| crystal | space group | case | functional | result |
|---|---|---|---|---|
| Ga₂MgSe₃Te | P1 | - | DFT-LDA | volume 25.7 Å³ per atom |
| LuPtP | P-6m2 | on the lattice of YPtP | DFT (PBEsol) | density of states within about 0.2 eV of the Fermi level 0.361 states/eV per atom; mean Fermi velocity 6.081 10⁵ m/s |